Calculated properties

Formula	Space group	System	Method	Remark	Strain energy per atom [meV atom⁻¹]
NbW2Ta	P2/m	-0.8% biaxial strain in the (001) plane	DFT-r2SCAN	doubtful	1.788